Computed values

When BiGaSO6 in No. 149 is calculated with PBEsol, the E_form is -1.30 eV per atom.

We ran r2SCAN on MgGaP in No. 129 and found that its calculated Eg is 0.00 eV.

When Rb2GeF2Cl4 in I4/mmm is calculated with r2SCAN, the CBM effective mass is 0.71 m_0.

When Ba2H2Br3Cl in No. 6 is calculated with PET-OMat-S (machine-learned potential), the V/N is 29.0 Å³/atom.

When Cd4SeS2Te in No. 8 is calculated with r2SCAN, the E_form is -0.71 eV per atom.

We ran HSE06 on InAl2Bi3 in Imm2 (on the lattice of InAl2Sb3) and found that its calculated direct gap Eg,dir is 0.271 eV.

We ran LDA on ZnCd2Al3Bi3S3 in Cm (remark: doubtful: it includes the strain energy of another functional's geometry) and found that its E_form is -0.30 eV per atom.

We ran r2SCAN on Rb2MgCdAs2 in No. 115 and found that its E_form is -0.69 eV per atom.

When TaW2 in Cmcm is calculated with HSE06 (remark: without LO-TO splitting), the top zone-centre optical mode is 216 1/cm.

We ran PBEsol on CaPd2AsP3 in Imm2 (+1.2% biaxial strain in the (001) plane) (remark: without LO-TO splitting) and found that its top zone-centre optical mode is 499 1/cm.

When PbAl2Si2O8 in P-3 is calculated with MACE-MPA-0 (machine-learned potential), the E_form is -2.84 eV per atom.

When ZrPtPdZn in Imm2 is calculated with HSE06, the calculated Eg is 0.00 eV.

When Mg2Cd2Hg2Te3S3 in No. 5 is calculated with r2SCAN, the calculated Eg is 1.15 eV.

We ran r2SCAN+D3(BJ) on NaLaSnO4 in No. 129 and found that its CBM effective mass is 0.43 m_0.

When TaRh in No. 51 (on the lattice of MoRh) is calculated with HSE06 (remark: without LO-TO splitting), the top zone-centre optical mode is 257 1/cm.

We ran PBEsol on chalcopyrite CuTlTe2 (-1.5% biaxial strain in the (001) plane) and found that its V/N is 30.3 Å³/atom.